First-principles data

HfFe2Si2 in I4/mmm, no spin / r2SCAN meta-GGA / cell volume per atom 13.3 Å³ per atom
Ta2Pb in P4/nmm / r2SCAN meta-GGA / cell volume per atom 22.5 Å³ per atom
AuFe5Mn2N7 in R3m, no. 160 / r2SCAN meta-GGA / cell volume per atom 11.3 Å³ per atom
Sc5CN4 in I4/m / r2SCAN meta-GGA / cell volume per atom 11.7 Å³ per atom